Calculated properties

formula; symmetry; method; formation energy from the elements [eV/atom]
HgPbTe2; P63mc, no. 186; DFT (LDA); -0.09
HfNi4V; Pmmn, no. 59; DFT (LDA); -0.34